Computed values

r²SCAN run on Ti5Al2C3 MAX phase finished: specific surface energy of the easiest face in its most favourable termination = 1.83 J/m2, WF of the most easily formed facet in its most stable termination = 4.25 eV
r²SCAN run on orthorhombic HfGaGe (space group Cmcm, No. 63) finished: specific surface energy of the easiest face in its most favourable termination = 1.17 J/m2
r²SCAN run on orthorhombic BiSc3Te2 (space group Immm, No. 71) finished: specific surface energy of the easiest face in its most favourable termination = 0.38 J/m2
r²SCAN run on tetragonal TaWN (space group P4/nmm, No. 129) finished: specific surface energy of the easiest face in its most favourable termination = 1.48 J/m2, WF of the most easily formed facet in its most stable termination = 2.60 eV
r²SCAN run on cubic HfWTc2 (space group Fm-3m, No. 225) finished: specific surface energy of the easiest face in its most favourable termination = 2.82 J/m2, WF of the most easily formed facet in its most stable termination = 4.43 eV
r²SCAN run on Ca2ScO3 (space group Immm) finished: specific surface energy of the easiest face in its most favourable termination = 0.66 J/m2, WF of the most easily formed facet in its most stable termination = 3.03 eV
r²SCAN run on hexagonal Nb4GaSnC2 (space group P-6m2, No. 187) finished: specific surface energy of the easiest face in its most favourable termination = 0.67 J/m2, WF of the most easily formed facet in its most stable termination = 5.04 eV
r²SCAN run on Chevrel-phase Mo3Te4 finished: specific surface energy of the easiest face in its most favourable termination = 0.27 J/m2, WF of the most easily formed facet in its most stable termination = 5.07 eV
r²SCAN run on monoclinic NaTc3As2 (space group C2/m, No. 12) finished: specific surface energy of the easiest face in its most favourable termination = 0.31 J/m2, WF of the most easily formed facet in its most stable termination = 2.97 eV
r²SCAN run on hexagonal Sc2CuAl3 (space group P6_3/mmc, No. 194) finished: specific surface energy of the easiest face in its most favourable termination = 1.48 J/m2
PBEsol run on Sc5SiSe4 (space group I4/m) finished: specific surface energy of the easiest face in its most favourable termination = 0.63 J/m2, WF of the most easily formed facet in its most stable termination = 3.31 eV
r2SCAN+rVV10 run on pyrite-type palladium diantimonide finished: specific surface energy of the easiest face in its most favourable termination = 0.56 J/m2, WF of the most easily formed facet in its most stable termination = 4.63 eV
PBEsol run on orthorhombic La3Zn2Sn2 (space group Immm, No. 71) finished: specific surface energy of the easiest face in its most favourable termination = 0.62 J/m2, WF of the most easily formed facet in its most stable termination = 2.47 eV
r2SCAN+D4 run on rhombohedral Bi4TeSe2 (space group R-3m, No. 166) finished: specific surface energy of the easiest face in its most favourable termination = 0.20 J/m2
r2SCAN+rVV10 run on orthorhombic Cu6InGe (space group Pmm2, No. 25) finished: specific surface energy of the easiest face in its most favourable termination = 1.05 J/m2, WF of the most easily formed facet in its most stable termination = 4.15 eV
r²SCAN run on rhombohedral ZrNbC2 (space group R-3m, No. 166) finished: specific surface energy of the easiest face in its most favourable termination = 1.61 J/m2, WF of the most easily formed facet in its most stable termination = 3.46 eV